Computed values

DFT-PBEsol run on Ti2VGe6 [C222] finished: DOS near EF (about ±0.4 eV) = 0.417 states/eV per atom